DFT results

At the r2SCAN+rVV10 level, the reaction O-VO(OiPr)2* → O-VO(OH)(OiPr)* + MeCH=CH2 (alkene elimination; following O-H* + VO(OiPr)3 → O-VO(OiPr)2* + iPrOH; the grafted V is bonded to one O of the surface) on α-cristobalite SiO2(101) with single silanols (one OH per surface Si) at 4.9 per nm² (1.63 nm² cell) shows a q_Bader of the reacting O atom at the TS of -0.94 e and a q_Bader of the reacting H atom at the TS of 0.26 e.